{"formula": "Ag2CaCl8Np", "sg": "P2/m", "xc": "r²SCAN+rVV10", "nearest neighbours (Np–Cl) [Å]": 2.60, "nearest neighbours (Ag–Cl) [Å]": 2.62, "nearest neighbours (Ca–Cl) [Å]": 2.63}
{"formula": "CaCu2In4", "sg": "Pnma", "xc": "DFT-r2SCAN", "nearest neighbours (Cu–In) [Å]": 2.70, "nearest neighbours (Ca–In) [Å]": 3.21}
{"formula": "Bi2Se6Sr3", "sg": "R-3m", "xc": "r²SCAN+rVV10", "nearest neighbours (Bi–Se) [Å]": 2.88, "nearest neighbours (Sr–Se) [Å]": 3.08}
{"formula": "Mg6NiPd5", "sg": "Cmmm", "xc": "DFT-r2SCAN", "nearest neighbours (Mg–Pd) [Å]": 2.68, "nearest neighbours (Mg–Ni) [Å]": 2.69}